Computed values

At the GFN1-xTB (tight binding) level, Ag2IBr [Imm2] shows a total-energy difference E − E(ordered P4/nmm) of -5.650 meV per atom.
At the rev-vdW-DF2 level, ordered Sn0.5Ge0.5O [P4mm] shows a total-energy difference E − E(ordered P4/nmm) of 4.205 meV per atom.
According to SevenNet-l3i5 (machine-learned potential), GaAuTe2 [Cmmm] (P4/mmm order with 67% unlike pairs) has a total-energy difference E − E(ordered P4/nmm) of -9.087 meV per atom.
According to DFT-LDA, Nb2CN [P4/mmm] (remark: doubtful: it includes the strain energy of another functional's geometry) has a total-energy difference E − E(ordered P4/nmm) of -1.985 meV per atom.
According to DFT (PBE), L10 AuPd [P4/mmm] has a total-energy difference E − E(ordered P4/nmm) of -31.45 meV per atom.
According to DFT-LDA, TiBrCl [F-43m] (remark: doubtful: it includes the strain energy of another functional's geometry) has a total-energy difference E − E(ordered P4/nmm) of -5.889 meV per atom.
At the DFT (PBE) level, YInN2 [I4/mmm] shows a total-energy difference E − E(ordered P4/nmm) of 18.26 meV per atom.
At the DFT (PBEsol) level, ordered CaTe0.5Se0.5 [P4mm] (P4mm order with 50% unlike pairs) shows a total-energy difference E − E(ordered P4/nmm) of 8.772 meV per atom.